| crystal | symmetry | case | functional | remark | surface energy [J/m2] |
|---|---|---|---|---|---|
| tetragonal AgTi$_{2}$ | #139 | (100) surface plane, 7.3 Å thick layer | BEEF-vdW | doubtful: it includes the strain energy of another functional's geometry | 1.86 |
| SiN2 | Pa-3 | (110) surface, 9.4 Å film | PET-OMat-S (machine-learned potential) | - | 4.10 |
| monoclinic Al$_{2}$Zn$_{4}$Sc$_{3}$ | #12 | (001) surface plane, 14.5 Å thick layer | PET-OMat-S (machine-learned potential) | - | 1.12 |
| tetragonal Ag$_{3}$MnS$_{4}$ | #121 | (100) surface plane, 11.2 Å thick layer | HSE | doubtful: it includes the strain energy of another functional's geometry | 0.31 |
| FePt2Au | P4/mmm | (110) surface, 5.9 Å film | PET-OMat-S (machine-learned potential) | - | 1.70 |
| orthorhombic Ag$_{2}$CaGeS$_{4}$ | #23 | (100) surface plane, 13.5 Å thick layer | MACE-MPA-0+D3(BJ) (machine-learned potential) | - | 0.41 |
| Heusler InAu$_{2}$Th | - | (110) surface plane, 7.5 Å thick layer | r²SCAN | - | 1.10 |
| monoclinic Ni$_{2}$PtFe$_{6}$ | #12 | (001) surface plane, 10.5 Å thick layer | HSE | doubtful: it includes the strain energy of another functional's geometry | 1.93 |